Computed values

r²SCAN+rVV10 predicts that the (10-10) surface of α-Hg (R-3m) has a work function of 4.35 eV. In the lab, Hg (solid, R-3m) shows a work function of 4.49 eV.

r²SCAN predicts that Mg11GeSe8S4 (R-3m, #166) has a calculated band gap with spin-orbit coupling of 2.34 eV.

r²SCAN predicts that Sr2CaF6 (I4/mmm, #139) has a bulk modulus of 79 GPa.

r²SCAN predicts that NaLa3GeS3 (I4132) has a density of 4.63 g/cm³, an energy above competing phases of 17 meV/atom and a cohesive energy of 5.13 eV/atom.

r²SCAN predicts that MgZr3C2N2 (R-3m, #166) has a shear modulus of 146 GPa and a Young's modulus of 354 GPa.

r²SCAN predicts that La2Lu3YMoSb2 (Amm2, #38) has a formation energy of -0.67 eV/atom.

r²SCANh predicts that AgBi11In20O48 (C2, #5) has a calculated least direct gap of 1.03 eV, a calculated band gap with spin-orbit coupling of 1.02 eV, a density of 7.75 g/cm³ and an energy above competing phases of 137 meV/atom.

r²SCAN predicts that TiSiO4 (F-43m, #216) has a formation energy of -3.09 eV/atom.

PBEsol gives ZrTiGeO6 (P321, #150) a density of 5.32 g/cm³ and an energy above competing phases of 37 meV/atom.

r²SCAN+rVV10 gives Ac2IrN3 (Immm, #71) a formation energy of -1.07 eV/atom.

r²SCAN predicts that Ta8CuSe2 (P-4m2, #115) has a density of 14.03 g/cm³, an energy above competing phases of 158 meV/atom, a cohesive energy of 6.74 eV/atom and a states at Fermi level of 0.78 per eV per atom.

r²SCAN+rVV10 gives Cu3Al5As2Se6 (I2_13, #199) a volume of 21.7 Å³/atom.